{"compound": "trigonal In₂GaP₂Sb", "space_group": "P3m1", "method": "GGA-PBEsol", "remark": "doubtful", "Hill shear modulus [GPa]": 18.94, "VRH Young's modulus [GPa]": 51.25, "C11 [GPa]": 81.52, "C12 [GPa]": 54.01, "C13 [GPa]": 33.18, "C33 [GPa]": 120.1}